crystal	space group	lab value	method	remark	energy of formation [eV/atom]
KAuF4	I4/mcm	-	SevenNet-0 (machine-learned potential)	-	-1.76
AgGaNi₈Zr₂	R3m, No. 160	-	TPSS	doubtful: it includes the strain energy of another functional's geometry	-0.40
Ge₂PbTe₃	Immm, No. 71	-	MACE-MPA-0 (machine-learned potential)	-	-0.18
Zr4Co7Ge6	Im-3m	-	LDA	-	-0.73
NbS₈SbSr₄	C2/m, No. 12	-	PET-OMat-S (machine-learned potential)	-	-1.35
Ag2Ga2SSe3	P3m1	-	LDA	doubtful: it includes the strain energy of another functional's geometry	-0.06
sodium biselenate (NaHSeO₄)	P2₁/c, No. 14	NaHSeO4 (phase not stated): formation enthalpy = -821.4 kJ/mol (298 K)	r2SCAN	-	-1.17
lanthanum scandium oxide (LaScO₃)	C2/m, No. 12	-	PBEsol	-	-3.54